{"compound": "monoclinic Zn4SSeTe2", "space_group": "Cm", "system": "-3% uniaxial deformation along [010]", "method": "Stillinger-Weber (force field)", "remark": "without LO-TO splitting", "maximum zone-center phonon frequency (no LO-TO splitting) [cm-1]": 415}
{"compound": "rhombohedral Sc2GeS", "space_group": "R-3m", "method": "r2SCAN meta-GGA", "remark": "without LO-TO splitting", "maximum zone-center phonon frequency (no LO-TO splitting) [cm-1]": 278}
{"compound": "tetragonal Ag2GaBO4", "space_group": "I-4", "system": "+1.5% biaxial strain in (001), no Poisson relaxation", "method": "HSE06 hybrid DFT", "remark": "without LO-TO splitting", "maximum zone-center phonon frequency (no LO-TO splitting) [cm-1]": 866}
{"compound": "Li3NbSe2Te2", "space_group": "Cmm2", "method": "MACE-MPA-0 (machine-learned potential)", "remark": "without LO-TO splitting", "maximum zone-center phonon frequency (no LO-TO splitting) [cm-1]": 391}
{"compound": "trigonal In3PSb2", "space_group": "P3m1", "method": "HSE06 hybrid DFT", "remark": "without LO-TO splitting", "maximum zone-center phonon frequency (no LO-TO splitting) [cm-1]": 303}
{"compound": "tetragonal TaPd", "space_group": "P4/nmm", "method": "EAM (force field)", "remark": "doubtful: it relaxed to a cell whose proportions differ from the given one's by over 8%; without LO-TO splitting", "maximum zone-center phonon frequency (no LO-TO splitting) [cm-1]": 163}
{"compound": "rhombohedral In3Ga2AsSb4", "space_group": "R3m", "system": "-1.5% uniaxial deformation along [0001]", "method": "SOGGA", "remark": "without LO-TO splitting", "maximum zone-center phonon frequency (no LO-TO splitting) [cm-1]": 242}
{"compound": "trigonal ZrTiSe2Te2", "space_group": "P3m1", "system": "+0.5% uniaxial deformation along [11-20]", "method": "rVV10", "remark": "without LO-TO splitting", "maximum zone-center phonon frequency (no LO-TO splitting) [cm-1]": 260}
{"compound": "ZrPd2", "space_group": "I4/mmm", "method": "HSE06 hybrid DFT", "remark": "without LO-TO splitting", "maximum zone-center phonon frequency (no LO-TO splitting) [cm-1]": 184}
{"compound": "tetragonal K2NaInF6", "space_group": "I4/m", "method": "revPBE0", "remark": "without LO-TO splitting", "maximum zone-center phonon frequency (no LO-TO splitting) [cm-1]": 494}
{"compound": "orthorhombic KLiCu2Br4", "space_group": "I222", "system": "uniaxial [010] strain of +1%, laterally clamped", "method": "HSE06 hybrid DFT", "remark": "without LO-TO splitting", "maximum zone-center phonon frequency (no LO-TO splitting) [cm-1]": 299}
{"compound": "monoclinic MgZn2PBr3", "space_group": "Pm", "method": "r2SCAN meta-GGA", "remark": "without LO-TO splitting", "maximum zone-center phonon frequency (no LO-TO splitting) [cm-1]": 401}